* orthorhombic FeSeS in Pmn2_1, applied [010]–[001] shear of +0.75%: HSE06 calculated lowest direct band-gap energy E_dir 2.517 eV
* cubic InRu2Nb in Fm-3m, fixed HfRu2In cell: HSE06 (remark: doubtful) calculated lowest direct band-gap energy E_dir 0.621 eV
* monoclinic ordered Hf0.25Ti0.75O2 in P2/m: HSE06 calculated lowest direct band-gap energy E_dir 3.598 eV
* B7N4P3 in I-4m2: PBEsol+D3(BJ) calculated lowest direct band-gap energy E_dir 0.624 eV